Compound	Case	Theory	Remark	log10 reaction rate (s⁻¹ per free site, from gas, 1 Torr, 25 °C)	log10 reaction rate (s⁻¹ per free site, from gas, 1 Torr, 250 °C)	log10 reaction rate (s⁻¹ per free site, from gas, 1 Torr, 600 °C)	log10 of the rate constant in s⁻¹ for passage from the adsorbed state through the TS at 25 °C	log10 of the rate constant in s⁻¹ for passage from the adsorbed state through the TS at 250 °C	log10 of the rate constant in s⁻¹ for passage from the adsorbed state through the TS at 600 °C
(100) silicon with a 2×1 dimer reconstruction and every dimer atom singly F-terminated	etch step (*O)(*Si)(*SiF)SiF + HF(g) → (*Si)(*SiF)SiF2···*OH (HF adding across the Si-O back bond; O inserted in one of its back bonds), 1.18 nm² cell	transition-state theory on r2SCAN+rVV10	this method missed its lab check on barriers	-8.5	-3.8	-1.1	-6.1	1.6	5.6
amorphous SiO2 with 4.1 Si-CH3 per nm²	etch step (*O)3Si(CH3) + HF(g) → (*O)3SiF + CH4(g) (HF replacing CH3), at the Si that starts bonded to O at 1.61, O at 1.64, O at 1.66 and C at 1.84 Å, whose 1.84 Å bond breaks, 1.45 nm² cell	transition-state theory on HSE06-D3(BJ)//r2SCAN+rVV10 with a ωB97M-V cluster correction	r2SCAN+rVV10 missed its lab check on barriers; may include the release of crowding strain; one patch of a glass that a learned potential made; one site of one small amorphous model	-26.4	-14.0	-7.4	-23.0	-8.2	-0.4